Calculated properties

PBEsol+D3(BJ) run on S3Te2Zn5 [No. 119] (remark: doubtful) finished: hole mass (harmonic mean over directions) = 0.296 m_e
MS2 run on Ga2Al3Sb4As [Imm2] finished: hole mass (harmonic mean over directions) = 0.169 m_e
LDA run on GeO8SiZr2 [No. 82], -1% uniaxial strain parallel to [100] (remark: doubtful) finished: hole mass (harmonic mean over directions) = 1.394 m_e
LDA run on AsGa, under biaxial strain of -1% in the (001) plane finished: hole mass (harmonic mean over directions) = 0.080 m_e, energy relative to the unstrained cell = 1.874 meV/atom, mean in-plane stress, positive in tension = -1.283 GPa; vs expt.: unstrained AsGa (zinc blende, F-43m): hole mass 0.5 m_e
AM05 run on BaH4Sr [No. 123] finished: hole mass (harmonic mean over directions) = 0.322 m_e
SCAN run on GeO4Si [No. 216], at the lattice parameters of SnSiO4 (remark: doubtful) finished: hole mass (harmonic mean over directions) = 1.835 m_e
PBE+D3(BJ) run on rhombohedral AlLaO3 [No. 167], under biaxial strain of +3% in the (11-20) plane finished: hole mass (harmonic mean over directions) = 1.335 m_e
PBEsol run on GeHfO14Sc4Si2 [No. 8], at the lattice parameters of In4HfGeSi2O14 (remark: doubtful) finished: hole mass (harmonic mean over directions) = 4.157 m_e